When InNb₄Se₄Te₄ (space group F-43m) is calculated with BEEF-vdW (remark: doubtful: it includes the strain energy of another functional's geometry), the formation enthalpy is -0.6 eV atom⁻¹.